Simulation summary

CS2 in P42/mnm
functional: HSE06+D3
remark: doubtful
reciprocal of the direction-averaged inverse hole effective mass: 1.134 m_0

Pt₂Zr₃Mg in #123
functional: PBEsol
elastic tensor component C33: 139.0 GPa
elastic tensor component C44: 38.26 GPa
ν (Hill average): 0.397
longitudinal sound velocity vl (polycrystalline): 4.044 km/s
shear sound speed (polycrystalline): 1.670 km/s
Debye temperature derived from elastic moduli: 211.2 K